CdCu₂Se₂SiTe₂ (space group C2) / r²SCAN+rVV10 / density: 5.72 g/cm^3 / energy relative to the most stable decomposition products: 24 meV per atom / cohesive energy (E_coh): 3.42 eV/atom
Al₂CaO₄ (space group P2₁) / r²SCAN / density: 2.94 g/cm^3 / energy relative to the most stable decomposition products: 15 meV per atom / cohesive energy (E_coh): 6.26 eV/atom; vs measured: Al2CaO4 (P21/c): density = 2.972 g/cm³ (298 K)